Simulation summary

We ran r²SCAN on orthorhombic ThIrGe₂Si in Imm2 and found that its ΔEf is -0.71 eV per atom. When tetragonal CdGeN₂ in I4̄2d is calculated with HSEsol, the ΔEf is -0.08 eV per atom. When Cu2Sb2Si2O11 in C2/m is calculated with r²SCAN+D4, the ΔEf is -1.79 eV per atom. When tetragonal PbBiO₂Cl in I4mm is calculated with r²SCAN+rVV10, the ΔEf is -1.48 eV per atom. When tetragonal Cu₄Ga in I4/m is calculated with r²SCAN, the ΔEf is -0.08 eV per atom. When Ag2PdBr6 in R-3 is calculated with r²SCAN+rVV10, the ΔEf is -0.38 eV per atom. When tetragonal BiCuCl₄ in I4₁/a is calculated with r²SCAN, the ΔEf is -0.95 eV per atom. We ran r²SCAN+U+rVV10 on K2MnF5 in C2/c and found that its ΔEf is -3.00 eV per atom. When HgCdAsBr2 in P21/c is calculated with r²SCAN+rVV10, the ΔEf is -0.58 eV per atom. We ran r²SCAN on TaNiIr2 in Cmcm and found that its ΔEf is -0.58 eV per atom. We ran r²SCAN+rVV10 on trigonal LiCuO₂ in P3m1 and found that its ΔEf is -1.25 eV per atom. We ran r²SCAN on GdPd2Al3 in P6/mmm and found that its ΔEf is -0.88 eV per atom. When monoclinic LaGdFeGe₂ in C2/m is calculated with PBE, the ΔEf is -0.62 eV per atom. We ran r²SCAN+U on cubic Cs₂Mo₆O₁₉ in Fm3̄m and found that its ΔEf is -1.98 eV per atom. We ran PBE on tetragonal Na₂LaSbO in P4/mmm and found that its ΔEf is -1.46 eV per atom. When monoclinic K₂CoMo₃O₁₁ in C2/c is calculated with r²SCAN+U, the ΔEf is -1.89 eV per atom. We ran PBE on CsCl-type TlI in Pm-3m and found that its ΔEf is -0.63 eV per atom. Measurements on TlI (Cmcm) find a formation enthalpy of -29.6 kcal/mol, or -0.642 eV/atom (single crystal, 298 K). We ran r²SCAN on LuCuAs2 in P4/nmm and found that its ΔEf is -0.85 eV per atom. When KSiB3 in Cm is calculated with r²SCAN+rVV10, the ΔEf is -0.02 eV per atom. We ran r²SCAN on orthorhombic CuPS in Imm2 and found that its ΔEf is -0.27 eV per atom. When rhombohedral Y₅P₄ in R3̄m (spin polarisation off) is calculated with r²SCAN, the ΔEf is -1.65 eV per atom. We ran r²SCAN on tetragonal Th₅Mn₂Fe₄Si₆ in I4mm and found that its ΔEf is -0.54 eV per atom. When NaTl2InSe4 in I422 is calculated with r²SCAN, the ΔEf is -0.47 eV per atom. When cubic Rb₂NaLuCl₆ in Fm3̄m is calculated with PBE, the ΔEf is -2.13 eV per atom.